Formula	Symmetry	System	Functional	Remark	Threshold defect concentration (lowering the lattice thermal conductivity at 300 K by 10%) [cm⁻³]
beta-Ga2O3	C2/m	Se on O's site, threefold (two octahedral Ga neighbors) O site, neutral, averaged over directions	r²SCAN + T-matrix and Boltzmann transport	this method missed its lab check	7e+19